Computed values

[DFT (PBEsol)] C at the coincidence interface of Cu(111) with Ru(0001), one solute atom per 0.72 nm², matched at 13:12 surface cells, rotated by 16.1°, Ru strained by -2.7% and -2.7% (remark: the same calculation in r2SCAN missed its lab check; an idealized interface, with no sites tried inside the Ru; the conductor would break within itself first): Δ(2γ_int) per solute atom in the Rice-Wang model, solute on the Cu fracture surface (negative = embrittling) = 1.69 eV
[r2SCAN meta-GGA] tungsten at the [1-10] tilt Σ3 (111) symmetric coincidence-site-lattice grain boundary in BCC Mo, A = 0.69 nm² per solute (remark: only its sign was checked against measurements): Rice-Wang change in cleavage work per impurity atom (negative when embrittling), impurity at its minimum-energy site on either cleaved surface = 0.03 eV, segregation-induced change in ideal work of fracture per unit area, solute at its most stable site on either fracture surface = 0.01 J m⁻²
[DFT (PBEsol)] N at the coincidence interface of Ir(111) with bcc Ta(110), 1 solute per 0.77 nm², 6:5 surface unit cell match, twist angle 19.5°, Ta strain 0.8% and -1.3% (remark: the same calculation in r2SCAN missed its lab check; an idealized interface, with no sites tried inside the Ta; the conductor would break within itself first): Δ(2γ_int) per solute atom in the Rice-Wang model, solute on the Ta fracture surface (negative = embrittling) = -1.03 eV
[DFT (PBEsol)] O at the coincidence interface of Mo(110) with Ti(0001), one solute atom per 1.05 nm², matched at 15:14 surface cells, rotated by 0.4°, Ti strained by 1.4% and -0.6% (remark: the same calculation in r2SCAN missed its lab check; an idealized interface, with no sites tried inside the Ti; the partner has distorted; a lower, rearranged form isn't counted): Δ(2γ_int) per solute atom in the Rice-Wang model, solute on the Mo fracture surface (negative = embrittling) = 0.57 eV
[DFT (PBEsol)] S in place of an interfacial Sc atom in the Al3Sc(111)/Ti(0001) coincidence cell, 1 solute per 0.87 nm², 1:4 surface unit cell match, twist angle 0°, Ti strain -1.6% and -1.6% (remark: the same calculation in r2SCAN missed its lab check; an idealized interface, with no sites tried inside the Ti; the conductor would break within itself first): Δ(2γ_int) per solute atom in the Rice-Wang model, solute on the Ti fracture surface (negative = embrittling) = -0.76 eV
[r2SCAN meta-GGA] Cl substituting for Ir at the metastable form of the coincidence interface of IrAl(110) with O-terminated α-quartz SiO2(0001), interfacial solute density of one atom per 1.27 nm², 10:6 surface cells in coincidence at 0°, SiO2 side strained by 1.4% and -0.6% (remark: this method missed its lab check; an idealized interface, with no sites tried inside the SiO2; the partner has distorted; the clean interface may be only metastable; the host has moments that may be an artifact; the conductor would break within itself first; the fracture surfaces are metastable; the bare oxygen-rich face may have a lower form): change in Griffith work of interfacial separation per solute atom (Rice-Wang, negative if embrittling), solute on the IrAl fracture surface = -1.12 eV, solute-induced change in the work of separation per unit area, with the solute left on the IrAl fracture surface = -0.14 J m⁻²
[RPBE] P occupying Al sites at the coincidence-lattice interface of RuAl(110) against Ti-terminated TiN(111), interfacial solute density of one atom per 1.64 nm², 13:21 surface cells in coincidence at 11.3°, TiN side strained by 1.7% and -1.2% (remark: the same calculation in r2SCAN missed its lab check; an idealized interface, with no sites tried inside the TiN; the conductor would break within itself first): change in Griffith work of interfacial separation per solute atom (Rice-Wang, negative if embrittling), solute on the RuAl fracture surface = 0.03 eV
[DFT (PBEsol)] Ti at the Σ9 (221)[1-10] symmetric tilt grain boundary in fcc Rh, one solute atom per 0.87 nm² (remark: only its sign in r2SCAN was checked against measurements): Rice-Wang change in cleavage work per impurity atom (negative when embrittling), impurity at its minimum-energy site on either cleaved surface = -0.27 eV
[RPBE] Bi at the Σ3 (112)[1-10] symmetric tilt grain boundary in fcc Cu, one solute atom per 0.63 nm² (remark: only its sign in r2SCAN was checked against measurements): Rice-Wang change in cleavage work per impurity atom (negative when embrittling), impurity at its minimum-energy site on either cleaved surface = -1.92 eV
[DFT (PBEsol)] Mg at the symmetric [1-210] tilt grain boundary with (10-12) boundary plane in hcp Ru, A = 0.69 nm² per solute (remark: only its sign in r2SCAN was checked against measurements): Rice-Wang embrittlement energy per solute atom, signed negative for embrittlers and positive for cohesion enhancers, solute not redistributed after cleavage = -0.40 eV
[DFT (PBEsol)] Cl-for-Ni substitution at the Σ5 (210)[001] STGB of fluorite NiSi2, A = 1.30 nm² per solute (remark: not checked against measurements; a lower, rearranged form isn't counted; the cut leaves faces that lie above the crystal's plain ones): Rice-Wang embrittlement energy per solute atom, signed negative for embrittlers and positive for cohesion enhancers, solute not redistributed after cleavage = -2.50 eV
[r2SCAN meta-GGA] C at the coincidence interface of Ir(111) with Ti(0001), one solute atom per 1.02 nm², matched at 16:13 surface cells, rotated by 13.9°, Ti strained by 2.7% and 2.7% (remark: this method missed its lab check; an idealized interface, with no sites tried inside the Ti; the interface's composition is only metastable; a lower structure may exist; the conductor would break within itself first): Δ(2γ_int) per solute atom in the Rice-Wang model, solute on the Ti fracture surface (negative = embrittling) = -1.06 eV, W_sep(segregated) − W_sep(clean), solute on the Ti free surface = -0.17 J m⁻²